First-principles data

| Crystal | Symmetry | System | Method | Remark | Result |
|---|---|---|---|---|---|
| clean InP(001) with the (2×4) mixed-dimer reconstruction | - | neutral Be atom on In's site, 2.77 nm² cell | r²SCAN+rVV10 | - | Bader charge of the Be atom (in the top atomic layer) 1.28 e; Bader charge of the Be atom (in the second atomic layer (a fourfold site next to two cations)) 1.45 e; Bader charge of the Be atom (in the second atomic layer (a threefold site next to one cation)) 1.51 e; Bader charge of the Be atom (in the fourth atomic layer) 1.61 e; Bader charge of the Be atom (in the sixth atomic layer) 1.61 e |
| Ni2Si | Pnma | stoichiometric crystal | r²SCAN + transition-state theory with r²SCAN vibrations | this method missed its lab check on diffusion in compounds; a lower path may exist | activation energy for net-transport (non-tracer) diffusion of Si along the c axis at 300 °C 2.83 eV; log₁₀ of the c-axis Si diffusivity for net mass transport (not the tracer diffusivity) in cm²/s at 100 °C -40.4; log₁₀ of the c-axis Si diffusivity for net mass transport (not the tracer diffusivity) in cm²/s at 300 °C -27.0; log₁₀ of the c-axis Si diffusivity for net mass transport (not the tracer diffusivity) in cm²/s at 400 °C -23.3; c-axis diffusion prefactor D_0 for net mass transport of Si (non-tracer) 0.006 cm²/s; ΔV* for Si diffusion ∥ c (net transport, not tracer) 1.31 atomic volumes |
| amorphous phase of In-Ga-Zn-O with 1:3:6 cation stoichiometry | - | Ga atom (neighbours O at 1.84, 1.85 and 1.86 Å; nearest metal Zn at 2.62 Å; 3.08 Å from the defect) with the most spin in its sphere at an O vacancy holding one H (charge 0; as H on metal; the missing O was bonded to 2 Ga and 2 Zn; nearest metals Zn at 1.8 Å, Zn at 2.2 Å, Ga at 2.7 Å, Ga at 3.1 Å and Ga at 3.4 Å) | HSE06 on r²SCAN geometries | a learned potential made the glass; this form is never the stable one in HSE06 | s-orbital spin population in the atom's PAW sphere 0.119 electrons; p-orbital spin population in the atom's PAW sphere 0.107 electrons; d-orbital spin population in the atom's PAW sphere 0.012 electrons |
| amorphous Al2O3 with 7.2 OH per nm² | - | reaction O-H* + BCl3 → O-BCl2* + HCl, 1.11 nm² cell | ωB97M-V//r²SCAN+rVV10 | not checked against measurements; one patch of a glass that a learned potential made; the slab has a lower form | overall energy change from isolated reactants to isolated products (with annealing of the surface) -1.33 eV |
| the gas-phase reaction Zr(vinyl)(OMe)3 → ZrH(OMe)3 + C2H2 | - | - | CCSD(T)//PBE0-D3(BJ) | not checked against measurements | ΔH_298K for the reaction 171.8 kJ mol⁻¹ |
| θ-CuAl2 | I4/mcm, #140 | Ta_{Al} defect | PBEsol | not checked against measurements | defect relaxation volume -0.1 Å3; dE_f/dε for biaxial strain in the (001) plane, tension positive 1 meV/%; strain coefficient of the formation energy for uniaxial stress along [100], tension positive 0 meV/% |
| aqueous cleavage of the Si-Si bond of Si(OH)-Si under the dimer of a nine-atom cage cut from Si(100) and capped with H (a cluster model of silicon) by water | - | 3 further explicit waters, in pure water, direct path with no adduct | LC-ωPBE-D3(BJ)/SMD//B3LYP-D4 | this method missed its lab check | ΔG of the reactant complex vs. separated reactants (25 °C) 11.7 kJ mol⁻¹; free energy of the first transition state (Si–O bond formation, Si–Si bond breaking and hydrogen transfer) with respect to the isolated reactants at 25 °C 106.1 kJ mol⁻¹; G(intermediate) − G(separated reactants) at 25 °C (bond broken, new group on the center) 96.6 kJ mol⁻¹; Gibbs free energy of TS2 (2 H transfers) relative to the separated reactants at 25 °C 94.8 kJ mol⁻¹; ΔG of the product complex vs. separated reactants (25 °C) -66.4 kJ mol⁻¹ |
| gas-phase reaction Ta(NEt2)5 → TaH(NEt2)4 + EtN=CHMe | - | - | ωB97M-V//PBE0-D3(BJ) | not checked against measurements | H_TS − H_reactants at 298 K, single step 156.3 kJ mol⁻¹; G_TS − G_reactants at 298 K and 1 bar, single step 155 kJ mol⁻¹; G_TS − G_reactants at 500 K and 1 bar, single step 155 kJ mol⁻¹; G_TS − G_reactants at 700 K and 1 bar, single step 156 kJ mol⁻¹ |
| isolated neutral Pd–La atom pair | - | lowest electronic state found, spin-unrestricted | scalar-relativistic r²SCAN | - | ⟨S²⟩ at 1.4 Å 0.77; ⟨S²⟩ at 1.5 Å 0.77; ⟨S²⟩ at 1.6 Å 0.77; ⟨S²⟩ at 1.8 Å 0.76; ⟨S²⟩ at 2 Å 0.76; ⟨S²⟩ at 2.2 Å 0.76 |
| a-Si3N4 with 4.3 NH2/nm² and 4.3 NH/nm² | - | bis(cyclopentadienyl)ruthenium adsorbed on a full inhibitor layer of butanal (bound by butanal → C4H8O*; 0.9 per nm²), 1.16 nm² cell | HSE06-D3(BJ)//r²SCAN+rVV10 | not checked against measurements; one patch of a glass that a learned potential made; the slab has a lower form | molecular E_ads, negative for exothermic adsorption -0.99 eV |
| otherwise H-covered Si(110) | - | reaction BCl3(g) → BCl2* + Cl* (dissociative adsorption) at two bonded surface atoms (bare Si and bare Si), 1.25 nm² cell | RPBE//r²SCAN+rVV10 | r2SCAN+rVV10 missed its lab check on barriers; a barrierless path may exist | barrier height referenced to the adsorbed state 0.13 eV; relative energy of the transition state (zero = separated reactants) 0.34 eV; reverse activation barrier E_a(rev) 1.62 eV; overall energy barrier (largest rise from any state to a later one) 0.34 eV |
| a-In-Ga-Zn-O (In:Ga:Zn = 1:2:1) containing an H_i defect | - | 171-atom sample no. 4, Fermi level at the conduction band minimum, against ½H2 | HSE06 | a learned potential made the glass; not checked against measurements; includes a lasting rearrangement of the glass | minimum formation energy across sites in the -1 charge state (O–H configuration with two electrons trapped nearby) 0.45 eV |
| CaF2 | Fm-3m | S on F's site | r²SCAN with HSE06 band edges | an unsure finite-size correction; a charge may not be stable; the host's gap may be too narrow; this method missed its lab check | trap level E_t − E_v (3+/2+) 2.44 eV; trap depth E_c − E_t (3+/2+) 7.01 eV |
| amorphous InGaZnO4 of low density (5.53 g/cm³) | - | Ga atom (neighbours O at 1.86, 1.94, 2.02 and 2.07 Å; H at 1.61 Å; nearest metal Ga at 2.76 Å; 1.61 Å from the defect) at interstitial H (charge -1; as H on metal; nearest metals Ga at 1.6 Å, Zn at 1.7 Å, Ga at 3.1 Å, Ga at 3.1 Å and Ga at 3.1 Å) | r2SCAN | such values missed their lab check; a learned potential made the glass; usually not the lowest form at this charge | ⁷¹Ga quadrupolar coupling constant C_Q -17.4 MHz; EFG tensor asymmetry 0.69 |
| gas-phase reaction Ru(CH2CHCHCH2)(PhEt) → Ru(CH2CHCHCH2) + PhEt | - | PhEt: ethylbenzene | a collision-limit estimate on ωB97M(2)//PBE0-D3(BJ) with Lindemann falloff | not checked against measurements; far from the other functionals | log10 of an upper bound on the rate constant in s⁻¹ at 300 °C, in 100 Pa of N2 -12.8 |
| oxygen vacancy near the SiO2/GaN(1-100) interface | - | 4.3 Å into the amorphous SiO2 from interface 2, at a site bonded to 2 Si | HSE06 | one site in one model; not converged with the cell's size; this method missed its lab check | trap energy E_T − E_V for the +2/0 transition, with respect to the GaN valence band 2.31 eV; thermodynamic transition level (+2/0), energy below the conduction band edge of GaN 0.90 eV; thermodynamic transition level ε(+2/0) relative to the valence band maximum of amorphous SiO2 3.44 eV; thermodynamic transition level (+2/0), energy below the conduction band minimum of amorphous SiO2 4.03 eV |